| crystal | space group | case | theory | remark | ionization potential [eV] |
|---|---|---|---|---|---|
| W4MoS6Te4 | Cm | sheet, 1 layer thick | HISS+SOC | doubtful | 5.00 |
| SrMg2As2 | P-3m1 | (10-11) surface, slab thickness = 16.9 Å | BEEF-vdW | - | 4.04 |
| Ca5S4Se | C2/m | (010) surface, slab thickness = 6.0 Å | HSE | - | 4.55 |
| Pb3Sn2Se2Te3 | C2/m | (100) surface, 12.8 Å film | DFT-LDA | - | 4.47 |
| plumbous oxide | P63mc | sheet, N = 4 layers | rVV10 | doubtful | 4.16 |
| Ag2Au2AsF | Fdd2 | (010) surface, slab thickness = 3.6 Å | GAM | - | 4.84 |
| BaZnP | C2/m | (110) surface, slab thickness = 11.7 Å | HSE | doubtful: this k-mesh is coarse for a metal | 2.79 |
| Ca2PbBr6 | P-31m | (10-10) surface, 18.9 Å film | GGA-PBEsol | - | 6.27 |